DFT results

We ran N12-SX on W3Se2Te4 (P-6m2) (+2% biaxial strain in the (0001) plane, other dimensions held) and found that its theoretical band gap is 0.4 eV.
We ran PET-OMat-S+D3(BJ) (machine-learned potential) on ordered Rb0.5K0.5Br0.5I0.5 (P4/mmm) and found that its elastic constant C44 is 3.17 GPa, its Poisson's ratio (Hill average) is 0.291, its longitudinal speed of sound in a polycrystal is 2.589 km/s, its transverse speed of sound in a polycrystal is 1.406 km/s and its elastic Debye temperature is 133.9 K.